Task: estimate the LAK on r²SCAN geometries result for a Zn atom (bonded to 4 O; 3.35 Å from the defect) at interstitial H (charge -1; as a hydroxyl; nearest metals Ga at 2.4 Å, Zn at 2.5 Å, Zn at 2.6 Å, In at 2.7 Å and In at 2.8 Å) in amorphous InGaZnO4 cooled from the melt at 3 K/ps (remark: such values missed their lab check; a learned potential made the glass; metals trap two of the electrons, and in HSE06 such forms are almost never as stable as charge +1; includes a lasting rearrangement of the glass).
Answer: ⁶⁷Zn NQCC (C_Q) 27.1 MHz